DFT results

hexagonal ordered Ba₁.₅Sr₁.₅BPO₃ (P6̄m2); PBEsol+D3(BJ) (remark: doubtful: it includes the strain energy of another functional's geometry); energy of mixing from Sr3BPO3 and Ba3BPO3 in the P63/mmc structure: 16.86 meV/atom